Hg2Cd4STe5 (P3m1), (0001) plane strained biaxially by -1%; TM; strain energy per atom: 1.548 meV/atom; mean in-plane normal stress in the tension-positive convention: -0.672 GPa